First-principles data

## Sr2TiRuO6 (space group P4/mmm), +2.4% biaxial strain in the (100) plane, other dimensions held
PBEsol results
remark: doubtful
E(ε) − E(0): 16.58 meV atom⁻¹
avg. in-plane stress (+ = tension): 9.165 GPa

## Ge7C (space group P-43m), +3% biaxial strain in the (001) plane, other dimensions held
PBEsol results
remark: doubtful
E(ε) − E(0): 19.12 meV atom⁻¹

## SnGeSi8C10 (space group Pm), +1.8% shear strain between [001] and [010]
PET-MAD-S 1.6+D3(BJ) (machine-learned potential) results
E(ε) − E(0): 1.460 meV atom⁻¹
shear stress σs: 2.392 GPa

## Sc2InN3 (space group C2/m), +3% shear strain between [010] and [100]
MACE-MPA-0 (machine-learned potential) results
E(ε) − E(0): 4.621 meV atom⁻¹
shear stress σs: 4.132 GPa